When SrMgIn3 in I-4m2 (r2SCAN structure) is calculated with PBEsol, the mean Fermi velocity is 8.73 ×10⁵ m/s.

We ran r²SCAN with spin–orbit coupling on SrIn4 in I4/mmm (r2SCAN structure) and found that its mean Fermi velocity is 9.92 ×10⁵ m/s.

We ran PBEsol on divanadium hydride in C2/m (r2SCAN structure, axes b < a < c) (remark: the lattice has imaginary phonons at 295 K in one or more functionals) and found that its mean Fermi velocity is 4.40 ×10⁵ m/s.

When HfNiGe in Pnma (r2SCAN structure, axes b < a < c) is calculated with PBEsol, the mean Fermi velocity is 2.68 ×10⁵ m/s.

We ran r²SCAN with spin–orbit coupling on LaIrSi₃ in I4mm (r2SCAN structure) and found that its mean Fermi velocity is 6.31 ×10⁵ m/s.

When Mg₂Ir₅BeB₂ in P4/mbm (r2SCAN structure) is calculated with r2SCAN, the mean Fermi velocity is 6.99 ×10⁵ m/s.

When V5Si3 in I4/mcm (r2SCAN structure) is calculated with PBEsol, the mean Fermi velocity is 1.99 ×10⁵ m/s.

When LuCuAs2 in P4/nmm (r2SCAN structure) is calculated with r²SCAN with spin–orbit coupling, the mean Fermi velocity is 11.7 ×10⁵ m/s.

We ran r²SCAN with spin–orbit coupling on LaAu₂Si₂ in I4/mmm (r2SCAN structure) and found that its mean Fermi velocity is 8.15 ×10⁵ m/s.

When C15 NbBe₂ (r2SCAN structure) is calculated with HSE06, the mean Fermi velocity is 4.85 ×10⁵ m/s.

We ran r2SCAN on Pt3Al in P4/mbm (r2SCAN structure) and found that its mean Fermi velocity is 4.27 ×10⁵ m/s.

When Al₆Re in Cmcm (r2SCAN structure, axes b < a < c) is calculated with LAK, the mean Fermi velocity is 6.21 ×10⁵ m/s.

When La₂RhSi₃ in P6/mmm (r2SCAN structure) is calculated with r²SCAN with spin–orbit coupling, the mean Fermi velocity is 4.40 ×10⁵ m/s.

When filled skutterudite LaRu₄P₁₂ (r2SCAN structure) is calculated with HSE06, the mean Fermi velocity is 2.92 ×10⁵ m/s.

We ran r²SCAN with spin–orbit coupling on NiPdSi in P6̄2m (r2SCAN structure) and found that its mean Fermi velocity is 5.48 ×10⁵ m/s.

When α′-Ag₃In (r2SCAN structure) is calculated with HSE06, the mean Fermi velocity is 15.2 ×10⁵ m/s.

We ran LAK on SrCu4As2 in R-3m (r2SCAN structure) and found that its mean Fermi velocity is 5.45 ×10⁵ m/s.

We ran LAK on La₂Pd₂In in P4/mbm (r2SCAN structure) and found that its mean Fermi velocity is 4.43 ×10⁵ m/s.

We ran LAK on HfNiAl in P-62m (r2SCAN structure) and found that its mean Fermi velocity is 4.66 ×10⁵ m/s.

When LaPdTl in P6̄2m (r2SCAN structure) is calculated with HSE06, the mean Fermi velocity is 4.91 ×10⁵ m/s.

We ran r2SCAN on lutetium dodecaboride in Fm3̄m (r2SCAN structure) and found that its mean Fermi velocity is 11.2 ×10⁵ m/s.

When W₂OsB₂ in Pnnm (r2SCAN structure, axes c < a < b) is calculated with r²SCAN with spin–orbit coupling, the mean Fermi velocity is 3.47 ×10⁵ m/s.

We ran LAK on Lu₂AlSi₂ in Immm (r2SCAN structure, axes a < b < c) and found that its mean Fermi velocity is 6.42 ×10⁵ m/s.

We ran LAK on TaBe₂ in Fd3̄m (r2SCAN structure) and found that its mean Fermi velocity is 4.35 ×10⁵ m/s.

We ran r2SCAN on Ni₃Te₂ in P2₁/m (r2SCAN structure, axes b < a < c) and found that its mean Fermi velocity is 3.26 ×10⁵ m/s.

When kotulskite (palladium monotelluride) in P6₃/mmc (r2SCAN structure) is calculated with PBEsol, the mean Fermi velocity is 7.24 ×10⁵ m/s.

When BaCu₂P₄ in Fddd (r2SCAN structure, axes a < b < c) is calculated with r²SCAN with spin–orbit coupling, the mean Fermi velocity is 4.13 ×10⁵ m/s.

We ran LAK on Zr₂Ni₂Sn in P4₂/mnm (r2SCAN structure) and found that its mean Fermi velocity is 2.89 ×10⁵ m/s.

We ran PBEsol on niobium(II) oxide in Pm3̄m (r2SCAN structure) and found that its mean Fermi velocity is 6.23 ×10⁵ m/s.

When ZrCo₆Ge₆ in P6/mmm (r2SCAN structure) is calculated with r²SCAN with spin–orbit coupling, the mean Fermi velocity is 3.71 ×10⁵ m/s.

We ran r2SCAN on B20 AuBe (r2SCAN structure) and found that its mean Fermi velocity is 7.77 ×10⁵ m/s.

When tetragonal yttrium dicarbide (r2SCAN structure) is calculated with HSE06, the mean Fermi velocity is 11.7 ×10⁵ m/s.